Calculated properties

When a C atom (bonded to O and Mo, and to O of the surface) of intact adsorbed Mo(CO)6 on (2×2) phase of fcc-site O on Ir(111) at 1/4 ML coverage (areal coverage of 0.98 per square nanometer) is calculated with r²SCAN ΔSCF on r²SCAN+rVV10 geometries (remark: its lab check passed, but had no case like this; partly dissociated, with a bond stretched by over 18%; at best metastable, as a reacted form is lower; a bond of the surface opens), the C 1s XPS peak position on a Fermi-referenced binding-energy scale calibrated with one measured line is 286.85 eV.
We ran r²SCAN+rVV10 on polar orthorhombic (Pca2_1) ZrO₂, Ge on 3.12% of cation sites, uncompensated O vacancies on 3.12% of O sites (relaxed lattice parameters and positions (zero stress), one Zr₃₁GeO₆₂ SQS, no configurational averaging) and found that its mean atomic charge of Ge from Bader analysis is 0.37 e, its mean atomic charge of Zr from Bader analysis is 2.68 e and its mean atomic charge of O from Bader analysis is -1.34 e.
When the recoil ejection of O from the surface of bare rutile SnO2(110) (kick along the outward normal to the O atom, which has 2 O-Sn bonds to the surface and is outermost, 1.29 nm² cell at 0 K) is calculated with HSE06 on r²SCAN geometries (remark: not checked against measurements; not converged with the k-mesh), the unrelaxed removal energy of neutral O (all atoms fixed) is 5.29 eV.
We ran HSE06 (partly with r²SCAN force constants) + T-matrix and Boltzmann transport on Cr on Zn's site in ZnInGaO4 [R3m] (ordered model, charge +2, 2 unpaired electrons, no free-carrier scattering, 1e20 defects/cm³, averaged over directions) (remark: the same calculation in r2SCAN missed its lab check on dopants that give free carriers; leaves out scattering by the defect's spin or reorientation; the real, disordered material conducts heat much less well) and found that its κ_lat at 300 K with the defects modeled as pure mass disorder is 25.2 W m⁻¹ K⁻¹.
We ran r²SCAN+rVV10 on a 6-atom gold nucleus on the surface of monolayer WSe₂ (putative global minimum, unreacted with the surface) (remark: this method missed its lab check) and found that its E_b/n relative to isolated adatoms (positive = attractive) is 1.52 eV, its energy per atom relative to the bulk metal is 1.34 eV, its average binding energy per atom of the supported cluster, free-atom reference (positive = bound) is 2.47 eV, its E_4 + E_2 − E_N (adsorbed clusters, N the total number of atoms) is 1.87 eV and its E_3 + E_3 − E_N (adsorbed clusters, N the total number of atoms) is 2.83 eV.
We ran a collision-limit estimate on ωB97M-V//PBE0-D3(BJ) on the gas-phase reaction AlMe2Cl(OMe2) → AlMe2Cl + Me2O (remark: not checked against measurements) and found that its upper limit of log10 k∞ (k∞ in s⁻¹) at 200 °C is 7.5, its upper limit of log10 k∞ (k∞ in s⁻¹) at 300 °C is 9.4 and its upper limit of log10 k∞ (k∞ in s⁻¹) at 400 °C is 10.7.
We ran r²SCAN+rVV10 on the band of the skeletal bend at CH bonded to two C (the lower in wavenumber of 2 such; one mode per cell) at the reacting site after the step O-H* + SiPh(OMe)3 → O-SiPh(OMe)2* + MeOH on α-cristobalite SiO₂(101) surface with 4.9 single silanol groups per nm² (cell area 1.6 nm²) (remark: the product may have lower forms) and found that its contribution of the assigned motion to the band is 68 %.
When the gas-phase ion-pair formation e⁻ + nBuOH → nPr⁺ (rearranged) + CH2OH⁻ + e⁻ (parent molecule: 1-butanol) is calculated with r²SCAN-D4//ωB97X-D3(BJ) (remark: not checked against measurements), the 0 K thermochemical threshold energy is 10.92 eV.
We ran transition-state theory on ωB97M-V//r²SCAN+rVV10 on trimethylaluminium adsorbed on a full inhibitor layer of acetic acid (bound by AcOH + OH* → C2H3O2* + H2O; 5.4 per nm²), less one molecule per cell, on amorphous Al₂O₃ surface with an OH density of 7.2 nm⁻² (1.11 nm² periodic slab, gas held at 10 Pa) (remark: not checked against measurements; one patch of a glass that a learned potential made; the reference layer relaxed to a lower form; the slab has a lower form; with estimated vibrations) and found that its log10 of the equilibrium fractional coverage by the intact molecule at 250 °C, ignoring reactions is -0.6.
We ran transition-state theory on r²SCAN+rVV10 on the reaction Si-N + H2O → Si-OH + H-N of one molecule with one Si-N bond in amorphous SiOCN with 11% H (modelled as Si40O40N18C10H14) (at one 1.72 Å bond picked as typical, with the attacked Si bonded to 2 O and 2 N, and the leaving N to 3 Si at angles of 122° and 127° to the bond) (remark: not checked against measurements; the glass is a bond-switching model; may be several orders of magnitude too high; the attacked bond doesn't fully break; no tunnelling or back reaction) and found that its log10 of the reaction rate constant k in s⁻¹ at 25 °C, starting from the molecular precursor state beside the bond is -14.3 and its log10 per-bond rate (s⁻¹, equilibrated with 1 bar of gas, 25 °C) is -16.4.
We ran transition-state theory on RPBE//r²SCAN+rVV10 on the reaction In(CH3)2* → InCH3* + CH3* (decomposition of an adsorbed fragment; the group's CH3 moves to a surface Si atom that is three or more bonds from its site, and its In atom bonds to a surface Si atom that is two bonds from its site) at the two atoms of one dimer (Si-In(CH3)2 and Si-CH3) on otherwise clean Si(001)-(2×1) surface (2.36 nm² surface cell) (remark: r2SCAN+rVV10 missed its lab check on barriers; the path was followed in a higher electronic state; the surface rearranged as it relaxed) and found that its log10 k (k in s⁻¹) at 400 °C is 11.0, its log10 k (k in s⁻¹) at 600 °C is 11.4, its log10 k (k in s⁻¹) at 800 °C is 11.7 and its log10 k (k in s⁻¹) at 1000 °C is 11.8.
When the reaction O-H* + Hf(NMe2)4 → O-Hf(NMe2)3* + HNMe2 (Hf(NMe2)4 = tetrakis(dimethylamido)hafnium) at a full inhibitor layer of acetic acid (bound by AcOH + OH* → C2H3O2* + H2O; 5.7 per nm²), less one molecule per cell, on (0001) surface of wurtzite CoO bearing 5.7 bridging OH groups per square nanometre, representing cobalt native oxide (1.40 nm² periodic slab, gas held at 10 Pa) is calculated with transition-state theory on rev-vdW-DF2//r²SCAN+rVV10 (remark: not checked against measurements; this method nearly closes the oxide's gap; with estimated vibrations), the Arrhenius activation energy E_a with the adsorbed state as initial state, T = 250 °C is 1.37 eV, the log10 of the forward rate constant from the adsorbed state (s⁻¹) at 250 °C is -5.2, the log10(k_rev/s⁻¹) at 250 °C is 5.1 and the log10 γ (γ = reaction probability per collision) at 250 °C is -18.7.
We ran ωB97M-V//ωB97X-D3(BJ) on the gas-phase dissociative electron attachment e⁻ + Rh(Me-amd) → Rh + Me-amd⁻ (Me-amd: N,N'-dimethylacetamidinato) (remark: not checked against measurements; a ground state's spin is unsure; an atom's spin-orbit lowering may be too small) and found that its 0 K thermochemical threshold energy is 1.33 eV.
When the reaction SiH2(g) → SiH2* (addition to dangling bonds; one Si atom bonds to the bare site) at a bare Si atom on otherwise H-covered (11-20) surface of 4H-SiC (neighbouring C capped by H, 1.07 nm² simulation cell) is calculated with ωB97M-V//r²SCAN+rVV10 with a CCSD(T) cluster correction (remark: not checked against measurements; a structure isn't fully relaxed), the energy of the product relative to the separated reactants is -2.55 eV.
When the surface reaction acac(ads) + O(ads) → CH₃C(O)CHC(CH₂)O(ads) + OH(ads) on Mo(321) (acac: acetylacetonate) is calculated with rev-vdW-DF2, the C-H separation at the saddle point for the dissociating bond is 1.46 Å, the H···O distance in the TS geometry (bond making) is 1.19 Å, the magnitude of the imaginary frequency at the transition state in the rigid-slab approximation is 1176 1/cm, the q_ads(TS), net Bader charge is -1.88 e and the ΔZPE‡ (forward) is -0.06 eV.
We ran r²SCAN+rVV10 on the polar o-phase of HfO₂ (Pca2₁) ((001)-oriented film under -3% epitaxial (biaxial) strain, coherent polarization switching through the tetragonal phase) (remark: this method missed its lab check; real films switch at far lower fields) and found that its ideal coercive field from the steepest point of the switching energy profile, forward is 22.3 MV/cm and its ideal coercive field from the steepest point of the switching energy profile, backward is 21.8 MV/cm.